Calculated properties

We ran PET-OMat-S (machine-learned potential) on YGe₂ in I4₁/amd and found that its Hill-averaged shear modulus GH is 16.33 GPa, its Hill Young's modulus EH is 45.26 GPa, its elastic stiffness coefficient c11 is 105.8 GPa, its elastic stiffness coefficient c12 is 58.95 GPa, its elastic stiffness coefficient c13 is 38.34 GPa and its elastic stiffness coefficient c33 is 111.4 GPa.